Calculations on Sr2Cd2As3 (C2/m) with SevenNet-l3i5 (machine-learned potential) yield a bulk modulus B_0 of 42 GPa.
With MACE-MPA-0+D3(BJ) (machine-learned potential), we obtain for Li2SrSe2 (P-3m1) a bulk modulus B_0 of 42 GPa.
With DFT-r2SCAN, we obtain for Al4B2As5Sb (P3m1) (on the lattice of Ga4B2As5Sb) a bulk modulus B_0 of 82 GPa.
Calculations on C6N4 (tetracyanoethylene) (P21/c) with HSE06+D3(BJ) yield a bulk modulus B_0 of 8 GPa.
Calculations on Cs2HfF4Br2 (C2/m) with PET-MAD-S 1.6 (machine-learned potential) (remark: doubtful: it relaxed to a cell whose proportions differ from the given one's by over 8%) yield a bulk modulus B_0 of 15 GPa.
With DFT-PBEsol, we obtain for ZnAl2SnN4 (I-42m) a bulk modulus B_0 of 175 GPa.
With DFT-r2SCAN, we obtain for A15 V3Pd a bulk modulus B_0 of 213 GPa.
Calculations on Sc9In3N2 (P-3m1) with PET-MAD-S 1.6 (machine-learned potential) yield a bulk modulus B_0 of 82 GPa.